LiCu2Sn [Pmmn] by r2SCAN -> net spin moment 0.00 μB per atom
BaCO3 [P2_1/m] by PBE -> net spin moment 0.00 μB per atom
Rb2CuTaSe4 [F222] by r²SCAN+rVV10 -> net spin moment 0.00 μB per atom
ReRu3Pt2 [P-62m] by PBE -> net spin moment 0.00 μB per atom
Rb2Pt3Se4 [Fmmm] by HSEsol -> net spin moment 0.00 μB per atom
PF3 [P2_13] by r²SCAN+D4 -> net spin moment 0.00 μB per atom
BaPoO3 [R3c] by HSE06 -> net spin moment 0.00 μB per atom
Na3GdCl6 [P2_1/c] by r²SCAN+rVV10 (remark: the magnetic order is undecided) -> net spin moment 0.70 μB per atom
La6CoSi3 [C2/m] by r2SCAN -> net spin moment 0.00 μB per atom
Mn2OF2 [C2/c] by r²SCAN+U -> net spin moment 0.00 μB per atom
BaZnSn2 [P4/nmm] by r2SCAN -> net spin moment 0.00 μB per atom
MnNbO4 [P-1] by r²SCAN+U -> net spin moment 0.00 μB per atom
Hf2Zr2Al2Si [Cmmm] by r2SCAN -> net spin moment 0.00 μB per atom
Ba3AsAt3 [Pmmm] by r2SCAN -> net spin moment 0.00 μB per atom
Na5Sn2 [R-3m] by r2SCAN -> net spin moment 0.00 μB per atom
Zr3Ni2S2 [R-3m] by r2SCAN -> net spin moment 0.00 μB per atom
La2O2(TeO3) [Cc] by PBE -> net spin moment 0.00 μB per atom
Sc3B3C7 [Pm] by PBE -> net spin moment 0.00 μB per atom
Ti2Co [Fd-3m] by r2SCAN -> net spin moment 0.00 μB per atom
WReCo2Si2 [Cmc21] by r2SCAN -> net spin moment 0.00 μB per atom
NbSeS [P-6m2] by optB86b-vdW -> net spin moment 0.00 μB per atom
GdBe2 [Fd-3m] by PBE -> net spin moment 0.00 μB per atom
C15 TiCr2 by r2SCAN -> net spin moment 0.00 μB per atom
PbNi(SeO3)2 [Cmc2_1] by r²SCAN+U -> net spin moment 0.00 μB per atom